DFT results

| formula | space group | system | functional | remark | result |
|---|---|---|---|---|---|
| CaZnGa2 | R-3m, no. 166 | - | r2SCAN-L | - | average DOS within approximately ±0.2 eV of the Fermi level 0.340 states/eV per atom; average vF 7.431 10⁵ m/s |
| InGaSb2 | C222, no. 21 | - | MS2 | - | average DOS within approximately ±0.2 eV of the Fermi level 0.384 states/eV per atom; average vF 10.84 10⁵ m/s |
| Sr2CaCu | P4mm, no. 99 | - | HISS | doubtful | average DOS within approximately ±0.2 eV of the Fermi level 0.869 states/eV per atom; average vF 3.035 10⁵ m/s |
| VPtTe4 | P-3m1, no. 164 | - | GGA-PBEsol | - | average DOS within approximately ±0.2 eV of the Fermi level 0.627 states/eV per atom; DOS spin polarization near EF 64.74 %; largest local spin magnetic moment μ_spin 2.202 μB |
| Sr2NiCuSb2 | P-6m2, no. 187 | under biaxial strain of +1.2% in the (0001) plane | HISS+SOC | - | average DOS within approximately ±0.2 eV of the Fermi level 0.218 states/eV per atom; strain energy Es 3.530 meV per atom; mean biaxial stress (tension positive) 1.795 GPa |
| LuAg2In | Fm-3m, no. 225 | - | r²SCAN | - | average DOS within approximately ±0.2 eV of the Fermi level 0.322 states/eV per atom; average vF 8.027 10⁵ m/s; unscreened plasma energy averaged over polarisation directions 5.145 eV; orientation-averaged ρλ product 15.91 10⁻¹⁶ Ω m² |
| Ti4AuIn3 | P4/mmm, no. 123 | lattice parameters set to Zr4AuIn3 values | GGA-PBEsol | - | average DOS within approximately ±0.2 eV of the Fermi level 1.044 states/eV per atom |
| MoNi5 | Cmmm, no. 65 | - | GGA-PBEsol | - | average DOS within approximately ±0.2 eV of the Fermi level 0.910 states/eV per atom; Hill shear modulus 107.0 GPa; polycrystalline Young's modulus (Hill) 280.2 GPa; Poisson's ratio (Voigt–Reuss–Hill average) 0.309; vL (polycrystal) 6.314 km/s; transverse sound velocity vt of the polycrystalline aggregate 3.321 km/s |